{"formula": "CF3COOH adsorbed on bare Mo(110)", "case": "coverage 0.89 per nm², intact", "xc": "r²SCAN+rVV10", "d_min(O_ads-Mo_surf) [Å]": 2.15, "d_min(C_ads-Mo_surf) [Å]": 2.21, "largest Δd(C-O) on adsorption [Å]": 0.214, "largest C-C bond length change, adsorbed minus free molecule [Å]": -0.022, "largest Δd(C-F) on adsorption [Å]": 0.016}
{"formula": "CF3COOH/β-Mo2N(001) adsorption system, bare surface", "case": "adsorbed as the whole molecule, 0.69 per square nanometre", "xc": "vdW-DF2", "remark": "the surface is metastable, as it has a lower form", "d_min(O_ads-Mo_surf) [Å]": 2.10}